Simulation summary

According to DFT (r2SCAN), strontium manganese molybdenum nitride (Sr$_2$MnMoN$_4$) [Pmmn, No. 59] (remark: has imaginary modes) has a phonon ω$_{min}$ (imaginary modes negative) of -32 cm-1, a phonon cut-off frequency ν$_{max}$ of 894 cm-1 and a highest zone-center longitudinal optical phonon frequency of 894 cm-1.
According to r2SCAN+rVV10, vanadium(IV) sulfide [Fmm2, No. 42] (remark: has imaginary modes) has a phonon ω$_{min}$ (imaginary modes negative) of -23 cm-1.
At the DFT (r2SCAN) level, Sr2ZnWO6 [I4/m] (remark: has imaginary modes) shows a phonon ω$_{min}$ (imaginary modes negative) of -18 cm-1 and a phonon cut-off frequency ν$_{max}$ of 846 cm-1.
According to r2SCAN+rVV10, diarsenic triselenide [R$\bar{3}$m, No. 166] (remark: has imaginary modes) has a phonon ω$_{min}$ (imaginary modes negative) of -56 cm-1 and a phonon cut-off frequency ν$_{max}$ of 256 cm-1.